First-principles data

(2×1)-reconstructed silicon (100) surface with one chlorine atom bonded to each dimer atom, one impact of a neutral 25 eV F atom, incident along the normal, aimed at a point 0.1 Å from the highest Si atom, on a line that passes 0.75 Å from Cl 1.9 Å above the top and 0.10 Å from Si at the top, slab at 0 K by PBEsol on r2SCAN geometries (remark: not checked against measurements; one trajectory, not a mean) → lasting energy change (of the relaxed slab holding the F and whatever left it, at rest, over the untouched slab and the free projectile) 0.68 eV